Calculated properties

AM05 predicts that Nb2MoAl7Co in Cm (remark: doubtful: it includes the strain energy of another functional's geometry) has a ΔH<sub>f</sub> of -0.27 eV atom⁻¹.